Simulation summary

r2SCAN run on oxygen vacancy in low-density amorphous InGaZnO4 (4.75 g/cm³), mean over O[1Ga+3Zn] environments (remark: a learned potential made the glass; not checked against measurements) finished: site energy relative to the O-site mean in charge state +2 = 0.10 eV
r2SCAN run on H interstitial in amorphous In-Ga-Zn-O (In:Ga:Zn = 4:2:3), mean over O[2In+2Zn] environments (remark: a learned potential made the glass; not checked against measurements) finished: site energy relative to the O-site mean in charge state +1 = 0.01 eV